{"formula": "Te in place of Si at the interface of MoSi2(110) on Si(111)", "case": "1.95×10¹⁴ per cm²", "xc": "r2SCAN meta-GGA", "remark": "the contact is strongly strained; a lone dopant may differ; an idealized interface; this method failed its lab check", "dopant energy on the Si sublattice deep inside MoSi2, relative to the primary interface site [eV]": 3.52}
{"formula": "interstitial Cl at the C49-TiSi2(021)/Si(110) interface", "case": "sheet concentration of 1.19×10¹⁴ atoms/cm²", "xc": "r2SCAN meta-GGA", "remark": "another sort of site lies lower; the contact is strongly strained; an idealized interface; this method failed its lab check", "ΔE (main interface site → interstitial site in Si interior) [eV]": 3.76, "energy at an interstitial site in the interface with respect to the main interfacial site [eV]": 0.00, "E(interstitial, C49-TiSi2 interior) − E(main interface site) [eV]": 5.98, "E_bulk − E_interface for a substitutional dopant on the Si site of C49-TiSi2, with E_interface taken at the main interface site [eV]": 3.43}
{"formula": "Sn_Si at the NiSi2(001)/Si(001) interface", "case": "sheet concentration of 1.69×10¹⁴ atoms/cm²", "xc": "HSE06 hybrid DFT", "remark": "an idealized interface; the same calculation in r2SCAN failed its lab check", "energy with respect to the main interfacial site when replacing Si in the silicon interior [eV]": 0.03, "relative energy (Si site in the 3rd Si atomic layer vs. main interface site) [eV]": 0.00, "dopant energy on the Si sublattice deep inside NiSi2, relative to the primary interface site [eV]": 0.72}
{"formula": "Mg_Ga at the NiAl(001)/GaAs(001) interface", "case": "sheet concentration of 1.56×10¹⁴ atoms/cm²", "xc": "HSE06 hybrid DFT", "remark": "a lone dopant may differ; an idealized interface; the same calculation in r2SCAN failed its lab check on Si and Ge", "dopant energy on the Ga sublattice deep inside GaAs, relative to the primary interface site [eV]": 1.11, "energy with respect to the main interfacial site when substituting for gallium in the fourth atomic layer of GaAs [eV]": 0.77, "relative energy (Ga site in the 2nd atomic layer of GaAs vs. main interface site) [eV]": 0.00}
{"formula": "Ag/GaAs junction, Ag(110) on GaAs(110), with Te_As at the interface", "case": "sheet concentration of 2.2×10¹⁴ atoms/cm²", "xc": "r2SCAN meta-GGA", "remark": "a lone dopant may differ; an idealized interface; this method failed its lab check on Si and Ge", "dopant energy on the As sublattice deep inside GaAs, relative to the primary interface site [eV]": 1.32, "ΔE vs. main interface site (replacing As, GaAs atomic layer 5) [eV]": 0.95, "relative energy (As site in the 2nd atomic layer of GaAs vs. main interface site) [eV]": 0.19, "site energy w.r.t. the main interface site (substituting for As, 1st GaAs atomic layer) [eV]": 0.00}
{"formula": "GaP/Si(001) interface containing Br interstitials", "case": "sheet concentration of 1.69×10¹⁴ atoms/cm²", "xc": "r2SCAN meta-GGA", "ΔE (main interface site → interstitial site in Si interior) [eV]": 0.28, "energy at an interstitial site in the interface with respect to the main interfacial site [eV]": 0.00, "interstitial energy in the GaP interior with respect to the main interface site [eV]": 0.40}
{"formula": "NiSi(010)/Si(001) interface with N substituted for Si", "case": "sheet concentration of 1.69×10¹⁴ atoms/cm²", "xc": "HSE06 hybrid DFT", "remark": "another sort of site lies lower; a nearly equal site gives another shift; a lone dopant may differ; an idealized interface; the same calculation in r2SCAN failed its lab check", "energy with respect to the main interfacial site when replacing Si in the silicon interior [eV]": 1.90, "relative energy (Si site in the 3rd Si atomic layer vs. main interface site) [eV]": 1.26, "energy difference ΔE for Si-site substitution in the first Si atomic layer, measured from the main interface site [eV]": -0.02, "energy at an interstitial site in the interface with respect to the main interfacial site [eV]": -0.55, "site energy w.r.t. the main interface site (substituting for Si, 1st NiSi atomic layer) [eV]": 0.00, "dopant energy on the Si sublattice deep inside NiSi, relative to the primary interface site [eV]": 3.48}
{"formula": "H interstitial at the interface between TiC(111) and 4H-SiC(0001)", "case": "sheet concentration of 3.05×10¹⁴ atoms/cm²", "xc": "r2SCAN meta-GGA", "remark": "a nearly equal site gives another shift; a lone dopant may differ; an idealized interface; this method failed its lab check on Si and Ge", "relative energy of the interstitial in the interior of 4H-SiC (main interface site = 0) [eV]": 2.69, "energy at an interstitial site in the interface with respect to the main interfacial site [eV]": 0.00, "interstitial energy in the TiC interior with respect to the main interface site [eV]": 0.62}
{"formula": "interfacial Cl interstitial, MoSi2(110) on Si(001)", "case": "sheet concentration of 1.12×10¹⁴ atoms/cm²", "xc": "HSE06 hybrid DFT", "remark": "another sort of site lies lower; an idealized interface; the same calculation in r2SCAN failed its lab check", "ΔE (main interface site → interstitial site in Si interior) [eV]": 2.44, "energy at an interstitial site in the interface with respect to the main interfacial site [eV]": 0.00, "ΔE(X_Si, interface) vs. main interface site [eV]": -0.41, "interstitial energy in the MoSi2 interior with respect to the main interface site [eV]": 7.95}
{"formula": "Al substituting for Si at the TiN(111)/4H-SiC(0001) interface", "case": "sheet concentration of 3.05×10¹⁴ atoms/cm²", "xc": "r2SCAN meta-GGA", "remark": "an idealized interface; this method failed its lab check on Si and Ge", "relative energy of the dopant on a bulk-like Si site in 4H-SiC, referenced to the main interface site [eV]": 0.52, "ΔE for Si-site substitution in atomic layer 5 of 4H-SiC, referenced to the main interface site [eV]": 0.45, "relative energy of the substitutional impurity on the Si site in the third atomic layer of 4H-SiC, referenced to the main interface site [eV]": 0.35, "relative energy of the substitutional impurity on the Si site in the 1st atomic layer of 4H-SiC (main interface site = 0) [eV]": 0.00}
{"formula": "La impurity at the W site of the WSi2(110)/Si(001) heterointerface", "case": "sheet concentration of 1.12×10¹⁴ atoms/cm²", "xc": "HSE06 hybrid DFT", "remark": "another sort of site lies lower; an idealized interface; the same calculation in r2SCAN failed its lab check", "energy difference ΔE for Si-site substitution in the first Si atomic layer, measured from the main interface site [eV]": -1.01, "ΔE(X_W, interface) vs. main interface site [eV]": 0.00, "dopant energy on the W sublattice deep inside WSi2, relative to the primary interface site [eV]": 5.76}
{"formula": "Er3Si5(11-21)/Si(001) interface with P substituted for Si", "case": "sheet concentration of 1.69×10¹⁴ atoms/cm²", "xc": "r2SCAN meta-GGA", "remark": "a lone dopant may differ; an idealized interface; this method failed its lab check", "energy relative to the main interface site (Si site, third atomic layer of Er3Si5) [eV]": 0.12, "dopant energy on the Si sublattice deep inside Er3Si5, relative to the primary interface site [eV]": 0.54}